Simulation summary

formula & functional & remark & result \\
\hline
Cu/Al(111) (single adatom, 1.5% biaxial compression) & transition-state theory on r2SCAN+rVV10 & not checked against measurements; the prefactor is assumed, and may be tenfold off & rate per path of exchange with a surface atom (25 °C) 24 s⁻¹; rate per path of exchange with a surface atom (100 °C) 3800 s⁻¹; rate per path of exchange with a surface atom (250 °C) 1.3e+06 s⁻¹; rate per path of exchange with a surface atom (400 °C) 3.1e+07 s⁻¹ \\
single Co atom adsorbed on the Au(111) surface at a biaxial tensile strain of 3% & transition-state theory on RPBE with r2SCAN+rVV10's prefactor & not checked against measurements; the prefactor is assumed, and may be tenfold off & rate per path of exchange with a surface atom (25 °C) 5.1e+09 s⁻¹; rate per path of exchange with a surface atom (100 °C) 1.9e+10 s⁻¹; rate per path of exchange with a surface atom (250 °C) 8.3e+10 s⁻¹ \\
Os adatom on Rh(110) & transition-state theory on RPBE with PBEsol's prefactor & the same calculation in r2SCAN+rVV10 missed its lab check on barriers; functionals disagree on its spin; the prefactor is assumed, and may be tenfold off & rate per path of exchange with a surface atom (25 °C) 480 s⁻¹; rate per path of exchange with a surface atom (100 °C) 39000 s⁻¹; rate per path of exchange with a surface atom (250 °C) 5.8e+06 s⁻¹; rate per path of exchange with a surface atom (400 °C) 9.4e+07 s⁻¹ \\
Cr adatom on Cu(110) & transition-state theory on RPBE with r2SCAN+rVV10's prefactor & the same calculation in r2SCAN+rVV10 missed its lab check on barriers; the prefactor is assumed, and may be tenfold off & rate per path of exchange with a surface atom (25 °C) 1.6e+08 s⁻¹; rate per path of exchange with a surface atom (100 °C) 1.1e+09 s⁻¹; rate per path of exchange with a surface atom (250 °C) 9.3e+09 s⁻¹; rate per path of exchange with a surface atom (400 °C) 3.1e+10 s⁻¹ \\